Computed values

- Al(Me-amd)(C₂H₅)₂ adsorption on the Al/Ni-terminated (110) surface of NiAl, Me-amd: N,N'-dimethylacetamidinate: rev-vdW-DF2 d_min(Al–Ni), adsorbate Al to surface Ni 2.56 Å, d_min(Al_ads-Al_surf) 2.92 Å, d_min(N–Al), adsorbate N to surface Al 2.01 Å, d_max(Al-C) within the adsorbate 2.02 Å, r_max(C–C), adsorbate-internal bonds 1.54 Å, Al–N bond length in the adsorbate 2.10 Å